Computed values

According to RPBE on r2SCAN geometries, Ag migration by the interstitial mechanism in HfB2 (P6/mmm) (remark: not checked against measurements; may not be converged with the cell's size; a lower path may be missing) has a transition-state solution energy of Ag, highest saddle, vs. elemental bulk Ag of 14.34 eV.
According to PBEsol on r2SCAN geometries, interstitial iridium (Ir$_{\mathrm{i}}$) diffusion in hexagonal titanium diboride (P6/mmm) (remark: not checked against measurements; may not be converged with the cell's size) has a transition-state solution energy of Ir, highest saddle, vs. elemental bulk Ir of 11.88 eV.
According to optB86b-vdW on r2SCAN geometries, Pd migration by the interstitial mechanism in Zr (P63/mmc) (remark: not checked against measurements) has a transition-state solution energy of Pd, highest saddle, vs. elemental bulk Pd of 1.01 eV.
According to RPBE on r2SCAN geometries, interstitial rhodium (Rh$_{\mathrm{i}}$) diffusion in hexagonal titanium (P6$_{3}$/mmc) (remark: not checked against measurements) has a transition-state solution energy of Rh, highest saddle, vs. elemental bulk Rh of 0.89 eV.
According to PBEsol on r2SCAN geometries, interstitial iridium (Ir$_{\mathrm{i}}$) diffusion in cubic niobium (Im$\bar{3}$m) (remark: not checked against measurements) has a transition-state solution energy of Ir, highest saddle, vs. elemental bulk Ir of 2.36 eV.
At the RPBE on r2SCAN geometries level, interstitial palladium (Pd$_{\mathrm{i}}$) diffusion in cubic tantalum (Im$\bar{3}$m) (remark: not checked against measurements) shows a transition-state solution energy of Pd, highest saddle, vs. elemental bulk Pd of 3.41 eV.